Relaxed structures from a DFT study of a free-standing (01-12) film of 8 cation layers cut from α (corundum, R-3c) Al2O3; indexed on a 4.8 × 4.8 × 13.0 Å cell, 2×2 cell, bare, doped with 2 Mg for Al and 1 O vacancy per 97 Å² cell

They can include metastable forms, forms that only their symmetry keeps from distorting, and reference structures, such as a clean host or a free molecule. Many lattices were held, and may come from another functional. Learned potentials proposed many of the starting structures, and made any amorphous part.

A film (62 Al, 2 Mg and 95 O atoms), relaxed in r2SCAN+rVV10:
159
Lattice="9.4992 0 0 0 10.2354 0 0 0 26.6" pbc="T T F"
O 3.985 0.385 7.012
O 8.736 0.385 7.013
O 3.142 2.944 7.013
O 7.893 2.944 7.013
O 3.985 5.502 7.012
O 8.736 5.503 7.013
O 3.142 8.061 7.012
O 7.893 8.062 7.012
Al 4.619 2.051 7.418
Al 9.369 2.051 7.419
Al 2.509 4.61 7.419
Al 7.26 4.61 7.419
Al 4.619 7.168 7.418
Al 9.369 7.168 7.419
Al 2.509 9.727 7.418
Al 7.26 9.727 7.418
O 1.447 0.968 7.93
O 6.196 0.967 7.928
O 0.932 3.527 7.931
O 5.682 3.526 7.929
O 1.447 6.085 7.93
O 6.196 6.085 7.928
O 0.932 8.644 7.93
O 5.682 8.644 7.928
Al 2.362 2.408 8.696
Al 7.111 2.408 8.696
Al 0.017 4.967 8.697
Al 4.767 4.966 8.696
Al 2.362 7.525 8.696
Al 7.111 7.525 8.695
Al 0.017 10.085 8.696
Al 4.767 10.084 8.694
O 4.019 1.669 9.147
O 8.768 1.669 9.149
O 3.11 4.227 9.149
O 7.86 4.228 9.149
O 4.019 6.786 9.147
O 8.768 6.786 9.149
O 3.11 9.344 9.147
O 7.86 9.345 9.148
O 1.645 2.49 10.419
O 6.396 2.49 10.416
O 0.734 5.049 10.42
O 5.484 5.048 10.417
O 1.644 7.605 10.417
O 6.395 7.606 10.416
O 0.734 10.167 10.417
O 5.485 10.165 10.415
Al 0.006 1.719 10.814
Al 4.756 1.721 10.811
Al 2.373 4.278 10.814
Al 7.123 4.278 10.813
Al 0.005 6.837 10.814
Al 4.756 6.836 10.811
Al 2.373 9.395 10.811
Al 7.125 9.395 10.812
O 3.299 0.602 11.521
O 8.05 0.601 11.526
O 3.83 3.162 11.527
O 8.58 3.161 11.528
O 3.299 5.718 11.525
O 8.049 5.72 11.528
O 3.829 8.278 11.523
O 8.58 8.278 11.527
Al 2.382 2.046 12.213
Al 7.135 2.048 12.215
Al 4.747 4.607 12.217
Al 9.495 4.608 12.22
Al 2.381 7.16 12.212
Al 7.131 7.164 12.215
Al 4.75 9.723 12.205
Al 9.494 9.725 12.218
O 0.736 1.274 12.569
O 5.487 1.275 12.559
O 1.643 3.836 12.57
O 6.395 3.834 12.566
O 0.734 6.393 12.572
O 5.482 6.392 12.565
O 1.641 8.95 12.561
O 6.397 8.951 12.563
O 3.106 2.135 13.917
O 7.863 2.133 13.923
O 4.015 4.7 13.928
O 8.771 4.702 13.931
O 3.099 7.251 13.919
O 7.86 7.257 13.926
O 4.022 9.817 13.909
O 8.775 9.811 13.93
Al 0.009 1.36 14.284
Al 4.755 1.372 14.262
Al 2.369 3.921 14.28
Al 7.126 3.923 14.277
Al 0.001 6.485 14.284
Al 4.747 6.486 14.274
Al 2.372 9.039 14.255
Al 7.134 9.037 14.272
O 1.461 0.245 14.969
O 6.208 0.249 14.958
O 0.922 2.814 14.975
O 5.676 2.808 14.952
O 1.453 5.372 14.989
O 6.199 5.372 14.961
O 0.925 7.93 14.982
O 5.675 7.928 14.953
Al 4.77 9.378 15.644
Al 2.373 1.691 15.676
Al 7.139 1.687 15.677
Al 4.753 4.245 15.674
Al -0.001 4.265 15.7
Al 2.353 6.81 15.704
Al 7.125 6.807 15.686
Al 0.002 9.372 15.716
O 3.135 8.597 16.017
O 4.01 0.913 16.06
O 8.778 0.914 16.081
O 3.111 3.465 16.057
O 7.872 3.473 16.063
O 8.77 6.049 16.087
O 3.996 6.053 16.083
O 7.852 8.599 16.08
O 6.37 1.758 17.325
O 5.526 4.294 17.31
O 6.337 6.879 17.332
O 5.454 9.422 17.334
O 1.633 1.75 17.353
O 0.752 4.354 17.37
O 1.621 6.99 17.439
O 0.752 9.437 17.396
Al 2.411 8.72 17.638
Al 4.726 0.993 17.771
Al 9.491 0.964 17.838
Al 2.381 3.535 17.771
Al 7.158 3.56 17.776
Al 4.703 6.122 17.796
Al 0.001 6.155 17.844
Al 7.121 8.69 17.789
O 3.396 4.878 18.459
O 8.025 4.988 18.535
O 7.969 10.194 18.518
O 3.816 2.395 18.554
O 8.582 2.447 18.569
O 8.498 7.51 18.566
O 3.254 10.091 18.563
O 3.72 7.649 18.662
Al 4.887 3.895 19.011
Al 6.975 6.467 19.042
Al 2.251 1.385 19.091
Al 6.956 1.382 19.053
Al 0.114 3.948 19.095
Al 4.865 9.054 19.074
Mg 2.381 6.257 19.234
Mg 9.372 9.088 19.284
O 5.478 0.48 19.472
O 6.354 3.033 19.474
O 1.619 3.069 19.475
O 5.481 5.597 19.463
O 6.336 8.154 19.479
O 0.835 0.475 19.588
O 0.642 5.635 19.58

A film (62 Al, 2 Mg and 95 O atoms), relaxed in r2SCAN+rVV10:
159
Lattice="9.4992 0 0 0 10.2354 0 0 0 26.6" pbc="T T F"
O 3.982 0.398 7.015
O 8.731 0.398 7.016
O 3.139 2.956 7.015
O 7.888 2.957 7.016
O 3.982 5.515 7.014
O 8.731 5.515 7.015
O 3.139 8.074 7.014
O 7.887 8.075 7.016
Al 4.616 2.063 7.421
Al 9.364 2.064 7.422
Al 2.505 4.622 7.42
Al 7.254 4.622 7.421
Al 4.615 7.181 7.42
Al 9.364 7.182 7.421
Al 2.505 9.74 7.42
Al 7.254 9.741 7.422
O 1.442 0.98 7.931
O 6.192 0.981 7.933
O 0.928 3.539 7.931
O 5.678 3.539 7.931
O 1.442 6.098 7.93
O 6.192 6.099 7.932
O 0.928 8.657 7.931
O 5.677 8.658 7.933
Al 2.358 2.419 8.698
Al 7.107 2.421 8.7
Al 0.013 4.979 8.697
Al 4.762 4.979 8.697
Al 2.357 7.538 8.696
Al 7.107 7.54 8.699
Al 0.013 10.098 8.699
Al 4.762 10.098 8.699
O 3.106 4.239 9.149
O 4.014 6.798 9.149
O 8.763 6.799 9.15
O 3.105 9.358 9.15
O 4.015 1.68 9.151
O 8.764 1.681 9.152
O 7.855 4.24 9.151
O 7.855 9.359 9.152
O 1.64 2.499 10.419
O 6.391 2.502 10.422
O 0.729 5.058 10.418
O 5.48 5.059 10.418
O 1.639 7.618 10.417
O 6.391 7.621 10.42
O 0.729 10.179 10.42
O 5.48 10.179 10.422
Al 0 1.73 10.817
Al 4.753 1.73 10.817
Al 2.368 4.287 10.812
Al 7.12 4.289 10.816
Al 9.498 6.849 10.813
Al 4.752 6.85 10.811
Al 2.368 9.41 10.813
Al 7.119 9.409 10.818
O 3.295 0.613 11.529
O 8.044 0.614 11.533
O 3.825 3.169 11.527
O 8.575 3.172 11.53
O 3.295 5.729 11.523
O 8.044 5.732 11.527
O 3.826 8.291 11.523
O 8.575 8.291 11.53
Al 2.377 2.055 12.217
Al 7.129 2.06 12.226
Al 4.743 4.613 12.208
Al 9.491 4.617 12.214
Al 2.375 7.175 12.204
Al 7.131 7.18 12.22
Al 4.744 9.735 12.218
Al 9.49 9.738 12.224
O 0.727 1.286 12.572
O 5.483 1.287 12.573
O 1.64 3.842 12.563
O 6.39 3.846 12.572
O 0.728 6.403 12.563
O 5.484 6.404 12.56
O 1.638 8.963 12.563
O 6.39 8.963 12.576
O 3.11 2.146 13.929
O 7.849 2.155 13.938
O 4.019 4.703 13.915
O 8.763 4.707 13.924
O 3.104 7.268 13.906
O 7.85 7.264 13.93
O 4.021 9.824 13.923
O 8.761 9.825 13.934
Al 4.757 6.504 14.25
Al 4.763 1.371 14.286
Al 9.487 1.375 14.288
Al 2.367 3.93 14.268
Al 7.124 3.93 14.285
Al 9.492 6.491 14.271
Al 2.373 9.054 14.265
Al 7.118 9.051 14.295
O 1.451 5.377 14.947
O 1.446 0.253 14.953
O 6.206 0.27 14.989
O 0.926 2.82 14.964
O 5.669 2.829 14.978
O 6.199 5.385 14.974
O 0.92 7.933 14.963
O 5.665 7.937 14.977
Al 2.353 6.827 15.642
Al 2.379 1.666 15.661
Al 7.112 1.723 15.741
Al 4.759 4.268 15.657
Al 9.492 4.263 15.675
Al 7.135 6.826 15.713
Al 4.756 9.387 15.693
Al 9.486 9.376 15.695
O 3.988 6.049 16.015
O 4.027 0.921 16.07
O 8.75 0.933 16.089
O 3.124 3.502 16.075
O 7.859 3.503 16.091
O 8.782 6.05 16.074
O 3.121 8.593 16.056
O 7.85 8.594 16.084
O 1.601 1.743 17.313
O 0.785 4.33 17.322
O 1.699 6.842 17.345
O 0.771 9.428 17.323
O 6.364 1.86 17.403
O 5.487 4.431 17.38
O 6.387 6.876 17.39
O 5.505 9.438 17.373
Al 4.731 6.236 17.615
Al 2.328 3.473 17.723
Al 4.811 0.966 17.811
Al 9.404 1.019 17.834
Al 0.013 6.136 17.793
Al 2.397 8.688 17.762
Al 7.172 3.563 17.866
Al 7.151 8.647 17.865
O 3.776 2.392 18.443
O 8.667 7.601 18.532
O 3.276 10.108 18.5
O 8.601 2.501 18.61
O 8.156 4.966 18.556
O 3.864 7.562 18.551
O 8.099 10.059 18.57
O 3.543 5.104 18.753
Al 4.751 3.76 18.905
Al 2.241 1.316 19.024
Al 0.16 9.056 19.042
Al 0.172 3.934 19.06
Al 2.29 6.518 19.094
Al 4.867 9.073 19.124
Mg 7.24 6.502 19.302
Mg 7.033 1.387 19.385
O 1.673 3.039 19.435
O 0.768 0.486 19.489
O 0.845 5.586 19.486
O 1.655 8.169 19.474
O 5.359 0.497 19.558
O 6.271 3.391 19.586
O 6.285 8.136 19.582

A film (62 Al, 2 Mg and 95 O atoms), relaxed in r2SCAN+rVV10:
159
Lattice="9.4992 0 0 0 10.2354 0 0 0 26.6" pbc="T T F"
O 3.979 0.392 6.989
O 8.729 0.392 6.987
O 3.137 2.951 6.988
O 7.886 2.951 6.986
O 3.979 5.51 6.988
O 8.729 5.509 6.986
O 3.136 8.069 6.988
O 7.886 8.068 6.987
Al 4.613 2.057 7.394
Al 9.363 2.058 7.392
Al 2.503 4.617 7.393
Al 7.252 4.617 7.392
Al 4.612 7.176 7.393
Al 9.362 7.175 7.393
Al 2.503 9.734 7.394
Al 7.252 9.734 7.393
O 1.44 0.975 7.903
O 6.19 0.975 7.903
O 0.926 3.534 7.903
O 5.675 3.534 7.903
O 1.44 6.092 7.903
O 6.189 6.093 7.902
O 0.925 8.651 7.904
O 5.675 8.652 7.902
Al 2.355 2.415 8.67
Al 7.106 2.415 8.669
Al 0.01 4.974 8.67
Al 4.76 4.975 8.67
Al 2.354 7.532 8.671
Al 7.105 7.533 8.67
Al 0.009 10.091 8.669
Al 4.76 10.091 8.671
O 4.011 1.675 9.124
O 8.763 1.676 9.121
O 3.104 4.235 9.123
O 7.852 4.234 9.121
O 4.011 6.794 9.123
O 8.762 6.791 9.122
O 3.104 9.351 9.124
O 7.852 9.352 9.121
O 1.64 2.498 10.392
O 6.386 2.497 10.391
O 0.728 5.056 10.393
O 5.476 5.057 10.391
O 1.638 7.612 10.394
O 6.386 7.614 10.39
O 0.731 10.171 10.39
O 5.476 10.172 10.393
Al 0 1.728 10.786
Al 4.748 1.724 10.788
Al 2.367 4.286 10.786
Al 7.116 4.288 10.785
Al 4.748 6.847 10.787
Al 9.498 6.842 10.787
Al 2.37 9.4 10.789
Al 7.114 9.401 10.788
O 3.294 0.606 11.504
O 8.042 0.612 11.488
O 3.823 3.169 11.502
O 8.573 3.171 11.495
O 3.29 5.728 11.503
O 8.043 5.725 11.5
O 3.822 8.285 11.507
O 8.57 8.281 11.49
Al 2.378 2.054 12.187
Al 7.124 2.056 12.179
Al 4.74 4.619 12.186
Al 9.488 4.614 12.191
Al 2.373 7.171 12.196
Al 7.125 7.17 12.192
Al 4.74 9.728 12.198
Al 9.49 9.724 12.172
O 0.735 1.284 12.536
O 5.478 1.279 12.543
O 1.638 3.842 12.544
O 6.383 3.845 12.538
O 5.474 6.403 12.54
O 1.637 8.953 12.542
O 6.387 8.957 12.545
O 0.728 6.397 12.552
O 3.111 2.142 13.895
O 7.848 2.162 13.876
O 4.02 4.715 13.896
O 8.767 4.695 13.905
O 7.842 7.238 13.891
O 3.094 7.265 13.917
O 3.999 9.818 13.913
O 8.776 9.806 13.851
Al 9.485 1.357 14.233
Al 2.374 3.942 14.242
Al 7.118 3.934 14.242
Al 4.761 1.368 14.252
Al 4.748 6.497 14.252
Al 9.484 6.49 14.262
Al 2.351 9.04 14.254
Al 7.135 9.041 14.259
O 6.188 0.253 14.947
O 6.198 5.376 14.948
O 1.456 0.248 14.961
O 0.927 2.806 14.952
O 5.681 2.813 14.952
O 1.443 5.371 14.967
O 0.912 7.931 14.966
O 5.652 7.936 14.952
Al 2.391 1.693 15.629
Al 7.136 1.698 15.633
Al 9.487 4.247 15.653
Al 4.777 4.274 15.651
Al 2.352 6.826 15.685
Al 7.114 6.837 15.697
Al 4.717 9.368 15.66
Al 9.483 9.388 15.663
O 8.731 0.892 15.922
O 3.128 3.515 15.998
O 7.878 8.594 15.979
O 4.029 0.958 16.058
O 7.871 3.466 16.075
O 3.989 6.046 16.07
O 8.755 6.019 16.064
O 3.068 8.61 16.088
O 1.763 1.809 17.34
O 5.492 4.273 17.325
O 6.324 6.834 17.327
O 6.515 1.69 17.365
O 0.727 4.271 17.364
O 1.592 6.862 17.372
O 0.718 9.448 17.414
O 5.313 9.459 17.356
Al 2.416 3.627 17.644
Al 4.861 1.001 17.739
Mg 9.442 1.135 17.673
Al 7.162 3.566 17.819
Al 4.703 6.145 17.78
Al 9.437 6.053 17.793
Al 2.361 8.708 17.817
Mg 7.107 8.785 17.784
O 3.907 2.49 18.492
O 3.265 4.987 18.538
O 8.038 5.012 18.569
O 8.527 7.449 18.562
O 3.741 7.574 18.595
O 8.538 2.529 18.699
O 3.2 10.14 18.708
Al 2.504 1.513 18.952
Al 6.938 6.515 19.045
Al 9.48 8.839 18.976
O 8.31 10.202 19.001
Al 0.156 3.878 19.137
Al 4.903 3.952 19.054
Al 2.209 6.495 19.084
Al 4.886 9.03 19.113
Al 7.064 1.39 19.188
O 5.546 0.476 19.449
O 6.323 3.03 19.51
O 0.797 5.526 19.523
O 5.463 5.599 19.457
O 1.515 8.208 19.526
O 1.543 2.81 19.614
O 6.288 8.11 19.589

A film (62 Al, 2 Mg and 95 O atoms), relaxed in r2SCAN+rVV10:
159
Lattice="9.4992 0 0 0 10.2354 0 0 0 26.7" pbc="T T F"
O 3.971 0.357 6.981
O 8.721 0.357 6.979
O 3.128 2.917 6.98
O 7.877 2.916 6.979
O 3.972 5.476 6.981
O 8.722 5.475 6.981
O 3.127 8.033 6.98
O 7.878 8.033 6.981
Al 4.604 2.023 7.387
Al 9.354 2.023 7.386
Al 2.496 4.583 7.387
Al 7.245 4.582 7.387
Al 4.604 7.142 7.388
Al 9.354 7.14 7.388
Al 2.496 9.699 7.387
Al 7.245 9.699 7.387
O 1.432 0.939 7.898
O 6.182 0.94 7.898
O 0.918 3.498 7.899
O 5.667 3.499 7.899
O 1.433 6.057 7.9
O 6.182 6.058 7.899
O 0.918 8.615 7.899
O 5.668 8.616 7.898
Al 2.347 2.381 8.663
Al 7.096 2.38 8.664
Al 0.003 4.939 8.665
Al 4.753 4.94 8.665
Al 2.347 7.498 8.667
Al 7.097 7.498 8.665
Al 0.002 10.055 8.663
Al 4.752 10.056 8.665
O 4.003 1.641 9.116
O 8.753 1.641 9.114
O 3.096 4.201 9.116
O 7.846 4.199 9.116
O 4.004 6.761 9.118
O 8.754 6.758 9.117
O 3.096 9.315 9.117
O 7.845 9.318 9.116
O 1.63 2.463 10.384
O 6.379 2.463 10.386
O 0.721 5.023 10.388
O 5.47 5.024 10.386
O 1.63 7.581 10.391
O 6.379 7.583 10.385
O 0.721 10.137 10.385
O 5.468 10.139 10.386
Al 4.74 1.692 10.78
Al 9.488 1.695 10.777
Al 2.36 4.255 10.781
Al 7.11 4.253 10.78
Al 4.74 6.816 10.783
Al 9.491 6.81 10.783
Al 2.361 9.366 10.782
Al 7.105 9.369 10.781
O 3.286 0.571 11.489
O 8.033 0.577 11.487
O 3.816 3.137 11.489
O 8.565 3.134 11.494
O 3.282 5.698 11.493
O 8.036 5.692 11.492
O 3.813 8.253 11.503
O 8.563 8.251 11.49
Al 2.369 2.018 12.17
Al 7.114 2.02 12.179
Al 4.734 4.587 12.178
Al 9.482 4.58 12.185
Al 2.367 7.138 12.196
Al 7.117 7.138 12.184
Al 4.73 9.698 12.192
Al 9.481 9.695 12.17
O 0.723 1.248 12.524
O 5.467 1.245 12.537
O 1.629 3.808 12.537
O 6.378 3.808 12.533
O 0.72 6.365 12.546
O 5.469 6.374 12.532
O 1.627 8.923 12.543
O 6.377 8.927 12.54
O 3.083 2.082 13.86
O 7.843 2.108 13.887
O 4.014 4.695 13.876
O 8.754 4.66 13.894
O 3.09 7.236 13.917
O 7.834 7.213 13.88
O 3.994 9.785 13.909
O 8.762 9.796 13.872
Al 4.727 1.339 14.244
Al 9.491 1.335 14.215
Al 2.378 3.899 14.236
Al 7.101 3.905 14.239
Al 4.74 6.459 14.247
Al 9.476 6.45 14.257
Al 2.351 9.012 14.252
Al 7.113 9.006 14.251
O 6.175 0.221 14.947
O 5.663 2.778 14.932
O 6.181 5.344 14.943
O 1.429 0.22 14.961
O 0.897 2.764 14.951
O 1.436 5.337 14.957
O 0.91 7.895 14.958
O 5.643 7.903 14.954
Al 7.091 1.676 15.627
Al 4.747 4.231 15.649
Al 9.471 4.215 15.646
Al 9.482 9.331 15.626
Al 2.367 1.688 15.653
Al 2.352 6.788 15.687
Al 7.102 6.797 15.684
Al 4.71 9.345 15.665
O 3.133 3.426 15.904
O 8.721 0.873 16.02
O 7.829 3.443 16.037
O 8.741 6.004 16.04
O 7.877 8.567 15.963
O 3.993 0.919 16.065
O 3.976 6.003 16.091
O 3.062 8.586 16.082
O 6.45 1.663 17.343
O 5.462 4.245 17.333
O 0.629 4.268 17.335
O 6.335 6.795 17.328
O 1.611 1.669 17.368
O 1.609 6.849 17.379
O 5.317 9.435 17.357
O 0.71 9.453 17.4
Al 9.437 1.044 17.634
Mg 2.453 3.73 17.648
Mg 7.098 8.718 17.743
Al 4.794 0.967 17.769
Al 7.14 3.554 17.772
Al 9.46 5.987 17.77
Al 4.713 6.121 17.825
Al 2.401 8.702 17.822
O 8.574 2.415 18.499
O 8.552 7.403 18.531
O 3.904 2.451 18.571
O 8.045 4.95 18.573
O 3.774 7.601 18.608
O 3.358 5.076 18.686
O 3.207 10.161 18.682
O 8.39 10.223 18.878
Al 2.455 1.531 18.97
Al 6.985 6.474 19.046
Al 0.001 8.779 18.95
Al 7.043 1.37 19.12
Al 0.16 3.822 19.087
Al 4.914 3.935 19.091
Al 2.228 6.47 19.106
Al 4.931 8.997 19.12
O 5.58 0.432 19.462
O 6.388 3.007 19.478
O 0.81 5.48 19.495
O 5.554 5.564 19.495
O 1.532 8.2 19.522
O 6.357 8.097 19.572
O 1.403 2.682 19.721

A film (62 Al, 2 Mg and 95 O atoms), relaxed in r2SCAN+rVV10:
159
Lattice="9.4992 0 0 0 10.2354 0 0 0 26.7" pbc="T T F"
O 3.974 0.396 6.98
O 8.725 0.396 6.98
O 3.13 2.954 6.98
O 7.881 2.954 6.98
O 3.974 5.512 6.979
O 8.725 5.512 6.979
O 3.131 8.072 6.979
O 7.882 8.071 6.98
Al 4.607 2.062 7.386
Al 9.358 2.061 7.387
Al 2.497 4.619 7.387
Al 7.248 4.621 7.385
Al 4.608 7.178 7.385
Al 9.358 7.178 7.386
Al 2.498 9.737 7.386
Al 7.248 9.738 7.386
O 1.435 0.978 7.9
O 6.185 0.978 7.898
O 0.921 3.536 7.9
O 5.67 3.537 7.897
O 1.435 6.094 7.898
O 6.185 6.096 7.895
O 0.921 8.654 7.898
O 5.671 8.655 7.896
Al 2.35 2.419 8.666
Al 7.1 2.42 8.663
Al 0.006 4.977 8.665
Al 4.755 4.977 8.663
Al 2.351 7.535 8.663
Al 7.101 7.535 8.663
Al 0.006 10.095 8.664
Al 4.755 10.095 8.662
O 4.007 1.68 9.116
O 8.757 1.679 9.117
O 3.098 4.235 9.117
O 7.848 4.239 9.116
O 4.007 6.795 9.114
O 8.757 6.793 9.116
O 3.099 9.354 9.114
O 7.849 9.354 9.114
O 1.633 2.501 10.391
O 6.382 2.504 10.384
O 0.724 5.057 10.39
O 5.473 5.06 10.383
O 1.634 7.611 10.384
O 6.385 7.615 10.383
O 0.723 10.174 10.386
O 5.474 10.176 10.383
Al 4.742 1.733 10.78
Al 9.492 1.73 10.783
Al 2.362 4.284 10.783
Al 7.111 4.294 10.78
Al 4.747 6.845 10.777
Al 9.494 6.842 10.78
Al 2.364 9.404 10.78
Al 7.114 9.405 10.778
O 3.286 0.614 11.487
O 8.036 0.614 11.488
O 3.817 3.171 11.5
O 8.569 3.176 11.492
O 3.291 5.722 11.49
O 8.04 5.728 11.501
O 3.82 8.286 11.485
O 8.568 8.281 11.488
Al 2.37 2.055 12.189
Al 7.119 2.065 12.173
Al 4.732 4.619 12.188
Al 9.487 4.615 12.194
Al 2.372 7.165 12.174
Al 7.124 7.173 12.186
Al 4.737 9.734 12.169
Al 9.486 9.725 12.175
O 0.721 1.284 12.538
O 5.477 1.29 12.527
O 6.379 3.856 12.534
O 0.725 6.396 12.541
O 5.476 6.401 12.536
O 1.635 8.954 12.529
O 6.382 8.956 12.53
O 1.634 3.842 12.552
O 3.101 2.142 13.899
O 7.835 2.18 13.869
O 4.015 4.707 13.912
O 8.769 4.713 13.919
O 3.093 7.228 13.866
O 7.853 7.255 13.905
O 4.012 9.837 13.863
O 8.755 9.787 13.859
Al 4.747 1.37 14.233
Al 9.47 1.373 14.238
Al 7.12 3.936 14.241
Al 4.744 6.494 14.24
Al 2.37 9.042 14.231
Al 7.109 9.051 14.235
Al 2.366 3.926 14.268
Al 0.006 6.489 14.252
O 1.443 0.247 14.939
O 6.18 0.254 14.933
O 5.669 2.817 14.943
O 6.199 5.379 14.95
O 5.67 7.931 14.933
O 0.919 2.812 14.968
O 1.45 5.377 14.98
O 0.905 7.928 14.953
Al 7.093 1.71 15.646
Al 4.736 9.382 15.624
Al 9.461 9.39 15.65
Al 2.383 1.671 15.65
Al 0.005 4.263 15.688
Al 4.751 4.256 15.66
Al 2.371 6.844 15.662
Al 7.128 6.826 15.651
O 8.693 0.913 15.884
O 3.142 8.571 15.907
O 3.12 3.477 16.044
O 4.018 0.911 16.058
O 7.872 3.49 16.085
O 4.012 6.06 16.09
O 8.762 6.053 16.092
O 7.815 8.607 16.064
O 6.391 1.761 17.342
O 5.525 4.331 17.32
O 6.406 6.893 17.346
O 0.607 9.421 17.331
O 5.389 9.401 17.348
O 1.754 1.713 17.358
O 0.754 4.292 17.381
O 1.615 6.883 17.391
Mg 9.412 1.166 17.62
Mg 2.412 8.819 17.639
Al 4.724 1.014 17.814
Al 2.414 3.432 17.767
Al 7.168 3.597 17.818
Al 4.787 6.109 17.774
Al 9.472 6.159 17.807
Al 7.032 8.717 17.758
O 3.351 4.892 18.481
O 3.851 2.454 18.561
O 8.09 5.076 18.603
O 7.929 10.163 18.561
O 8.525 2.541 18.679
O 8.607 7.6 18.655
O 3.352 10.16 18.691
O 3.687 7.522 18.775
Al 2.373 6.266 18.896
Al 9.373 9.225 18.927
Al 4.885 3.903 19.042
Al 2.181 1.253 19.126
Al 6.976 1.42 19.095
Al 0.16 3.931 19.106
Al 6.984 6.512 19.101
Al 4.828 9.079 19.138
O 5.539 0.489 19.506
O 1.583 2.945 19.508
O 6.341 3.071 19.502
O 5.504 5.596 19.451
O 0.859 5.659 19.518
O 6.312 8.154 19.468
O 0.921 0.118 19.721

A film (62 Al, 2 Mg and 95 O atoms), relaxed in r2SCAN+rVV10:
159
Lattice="9.4992 0 0 0 10.2354 0 0 0 26.5" pbc="T T F"
O 8.704 0.365 7.01
O 3.142 2.901 7.022
O 7.881 2.925 7.005
O 3.967 5.477 7
O 8.704 5.484 6.982
O 3.132 8.04 7.016
O 7.85 8.052 7.01
O 3.965 0.358 7.056
Al 4.615 2.021 7.445
Al 9.361 2.025 7.404
Al 2.5 4.565 7.403
Al 7.237 4.598 7.413
Al 4.616 7.142 7.416
Al 9.318 7.144 7.4
Al 2.48 9.702 7.43
Al 7.223 9.715 7.427
O 1.426 0.939 7.912
O 6.176 0.965 7.939
O 0.919 3.498 7.897
O 5.667 3.507 7.94
O 1.415 6.036 7.879
O 6.173 6.072 7.923
O 0.906 8.612 7.909
O 5.651 8.632 7.944
Al 2.332 7.433 8.624
Al 2.335 2.382 8.702
Al 7.134 2.401 8.676
Al 0.007 4.936 8.679
Al 4.744 4.947 8.703
Al 7.083 7.516 8.707
Al 4.731 10.06 8.727
Al 9.486 10.067 8.689
O 8.771 1.644 9.146
O 3.085 4.207 9.141
O 7.857 4.217 9.134
O 3.994 6.751 9.134
O 8.732 6.755 9.129
O 3.986 1.639 9.209
O 3.065 9.332 9.173
O 7.828 9.334 9.154
O 1.579 7.478 10.331
O 1.625 2.449 10.391
O 6.465 2.514 10.396
O 0.708 5.007 10.408
O 5.488 5.04 10.412
O 6.359 7.612 10.42
O 0.739 10.125 10.405
O 5.417 10.206 10.421
Al 2.204 9.096 10.728
Al 0 1.702 10.833
Al 4.903 1.81 10.774
Al 2.352 4.223 10.825
Al 7.134 4.276 10.815
Al 4.732 6.809 10.81
Al 9.462 6.781 10.803
Al 7.087 9.379 10.833
O 8.004 0.587 11.515
O 3.862 3.131 11.482
O 8.578 3.15 11.547
O 3.298 5.67 11.527
O 8.038 5.71 11.537
O 3.702 8.208 11.466
O 8.607 8.251 11.503
Al 4.738 4.581 12.234
Al 9.489 4.593 12.249
Al 7.136 2.039 12.257
Mg 2.314 2.093 12.312
Al 2.393 7.071 12.277
Al 7.143 7.157 12.257
Mg 4.807 9.57 12.309
Al 9.446 9.714 12.251
O 5.403 1.322 12.538
O 1.653 8.975 12.532
O 0.631 1.205 12.58
O 6.395 3.828 12.576
O 1.632 3.917 12.596
O 0.719 6.399 12.578
O 5.467 6.391 12.575
O 6.531 8.887 12.594
O 4.014 4.692 13.947
O 7.838 2.119 13.953
O 3.129 2.16 14.048
O 8.756 4.683 13.951
O 3.106 7.248 13.951
O 7.863 7.213 13.97
O 8.755 9.782 13.968
O 3.933 9.857 14.004
Al 9.493 1.345 14.306
Al 4.734 1.358 14.291
Al 2.363 3.914 14.308
Al 7.108 3.913 14.309
Al 0.004 6.462 14.311
Al 4.757 6.465 14.307
Al 2.347 9.04 14.309
Al 7.119 9.016 14.318
O 1.43 0.245 14.999
O 6.181 0.242 14.968
O 0.906 2.802 14.987
O 5.668 2.801 14.993
O 1.447 5.367 14.997
O 6.193 5.359 14.992
O 0.919 7.922 14.978
O 5.655 7.927 14.982
Al 2.386 1.686 15.721
Al 7.107 1.678 15.71
Al 4.732 4.234 15.716
Al 9.487 4.235 15.714
Al 2.375 6.802 15.722
Al 7.126 6.791 15.714
Al 4.715 9.376 15.715
Al 9.484 9.358 15.713
O 4.013 0.914 16.15
O 8.747 0.909 16.105
O 3.092 3.496 16.134
O 7.846 3.47 16.102
O 4.014 6.033 16.103
O 8.763 6.024 16.11
O 3.089 8.578 16.117
O 7.845 8.582 16.107
O 1.63 1.733 17.379
O 6.382 1.732 17.378
O 0.72 4.289 17.38
O 5.473 4.291 17.378
O 1.629 6.847 17.379
O 6.381 6.846 17.373
O 0.722 9.407 17.375
O 5.474 9.404 17.375
Al 4.725 0.997 17.845
Al 9.474 0.993 17.826
Al 7.129 3.549 17.827
Al 2.379 3.557 17.841
Al 4.724 6.11 17.83
Al 9.475 6.106 17.832
Al 2.379 8.671 17.837
Al 7.126 8.667 17.828
O 3.808 2.435 18.614
O 8.559 2.431 18.593
O 3.296 4.996 18.604
O 8.044 4.99 18.595
O 3.808 7.55 18.599
O 8.558 7.548 18.593
O 3.295 10.107 18.612
O 8.044 10.107 18.592
Al 6.987 1.349 19.106
Al 2.229 1.35 19.111
Al 0.118 3.908 19.109
Al 4.874 3.909 19.111
Al 2.231 6.467 19.111
Al 6.983 6.466 19.105
Al 0.118 9.026 19.106
Al 4.873 9.025 19.107
O 0.752 0.456 19.511
O 5.511 0.455 19.515
O 1.594 3.016 19.518
O 6.351 3.014 19.513
O 0.754 5.573 19.515
O 5.508 5.574 19.513
O 1.595 8.132 19.514
O 6.349 8.131 19.511
